DFT results

aqueous reaction of H2O2 with GeH(GeH3)2-GeH3 (a model cluster for germanium) that oxidizes the Ge–Ge bond, 3 extra explicit waters, c(etchant) = 1 mol/L, oxidation in one step by ωB97M-V/SMD//B3LYP-D4 (remark: this method missed its lab check; ωB97M-V's barriers for Ge and SiGe are far above those from measured etch rates) → continuum solvation contribution to the Gibbs energy of activation at 25 °C 42.7 kJ mol⁻¹, zero-point energy contribution to the Gibbs free energy of activation at 25 °C 1.0 kJ mol⁻¹, thermal enthalpy component of the free energy barrier at 25 °C 0.1 kJ mol⁻¹
Pca2₁ ZrO2 with an uncompensated oxygen-vacancy concentration of 3.12% of the O sublattice, (111) film, 0% biaxial, Zr32O62 cell, uniform switching via Pbcm (O across cation planes) by DFT-PBEsol (remark: the same calculation in r2SCAN+rVV10 missed its lab check; real films switch at far lower fields) → intrinsic switching field from the maximum slope of the energy path, forward 13.7 MV/cm, E_c (intrinsic, max. path slope, backward) 13.5 MV/cm
zirconium disilicide (No. 63), Sb_{Si}, most favorable crystallographically distinct site by DFT (r2SCAN) (remark: not checked against measurements) → heat of solution of antimony (references: bulk Sb and bulk Si) 0.81 eV
insertion reaction SiF4 + GeH2 → GeH2FSiF3 in the gas phase by PW6B95-D3(BJ)//ωB97X-D3(BJ) → H(products) − H(reactants) at 298 K -62.2 kJ mol⁻¹